At the r2SCAN+rVV10 level, Hf(NEt2)4 adsorbed on α-cristobalite SiO2(101) with 2.4 OSiMe3 and 2.4 OH per nm² (adsorbed as the whole molecule, 0.61 per square nanometre) (remark: one of several forms of this termination) shows a surface preparation energy (distortion to the adsorption geometry) of 0.15 eV, an energy cost of distorting the adsorbate from its free geometry to its adsorbed geometry of 0.09 eV, an interaction energy (E_int) of the distorted fragments, adsorbate and surface of -1.13 eV and an E_ads,nl (nonlocal dispersion part of the adsorption energy) of -0.92 eV.
According to ωB97X-D3(BJ), gaseous MoO⁺ (quartet, cation of: molybdenum monoxide) (remark: a ground state's spin is unsure) has a Hirshfeld charge of the molybdenum atom of 1.14 e, a Hirshfeld charge of the oxygen atom of -0.14 e, a Mo Hirshfeld spin population of 3.07 and an O Hirshfeld spin population of -0.07.
According to r2SCAN, V_N in cubic BN (q = +1) (remark: a lower structure may have been missed; this charge state may not be the stable one) has a vacancy–B distance (4 nearest B atoms) of 1.66 Å.
According to HSE06 on r2SCAN+rVV10 geometries, ZrO2:Ce (6.25 cat%) in the monoclinic P21/c phase (εxx = εyy = +2% referred to the polar phase's (111) plane, this phase's own lowest-energy orientation, one SQS realization, Zr30Ce2O64) (remark: not checked against measurements) has a HOMO offset relative to the polar Pca2_1 film, with levels aligned at the anions of -0.18 eV and an anion-aligned conduction band edge, with the polar Pca21 film's conduction band edge as zero of 0.15 eV.
At the HSE06 on r2SCAN geometries level, an O atom (neighbours Ga at 1.83 Å (which has 4 O), Zn at 1.92 Å (4 O), In at 2.17 Å (5 O), In at 2.63 Å (6 O); 2.9 Å from the defect) at an O vacancy (charge +2; the missing O was bonded to 2 In and 1 Ga; nearest metals In at 2.3 Å, Ga at 2.4 Å, In at 2.4 Å, In at 2.7 Å and Ga at 3.5 Å) in amorphous In-Ga-Zn oxide (In:Ga:Zn = 2:1:1) (remark: such values missed their lab check; a learned potential made the glass; includes a lasting rearrangement of the glass) shows a C_Q (e²qQ/h) of ¹⁷O of 4.49 MHz and a quadrupolar asymmetry of 0.28.
According to r2SCAN, a Zn atom (bonded to 4 O; 2.41 Å from the defect) at an O vacancy holding two H (charge 0; as two H on metals; the missing O was bonded to 1 In, 1 Ga and 1 Zn; nearest metals Ga at 1.9 Å, Zn at 2.3 Å, In at 2.5 Å, Ga at 2.8 Å and Ga at 3.1 Å) in amorphous InGaZnO4 (remark: such values missed their lab check; a learned potential made the glass; includes a lasting rearrangement of the glass) has a C_Q(⁶⁷Zn) of -23.1 MHz and a quadrupolar asymmetry of 0.58.
At the RPBE on rescaled rev-vdW-DF2 geometries level, the Ir(111) slab with a single Hf-for-Ir substitution at 2.2 Å depth (remark: the same calculation in rev-vdW-DF2 missed its lab check on pure metals) shows a Hf_Ir defect formation energy with chemical potentials from solid Hf and solid Ir of -3.02 eV and a segregation energy ΔE_seg referenced to a like site 4.4 Å beneath the surface (negative values favour this site) of -0.67 eV.
At the r2SCAN+rVV10 level, (Hf, C)-codoped zb-Al0.75Sc0.25N (Hf on 8.33% of cation sites, C on 8.33% of anion sites) (σ = 0, single SQS configuration, Al32Sc12Hf4C4N44) shows an effective coordination number of N of 3.9, an average bond length of N of 1.957 Å, an effective coordination number of C of 3.9 and an average bond length of C of 2.012 Å.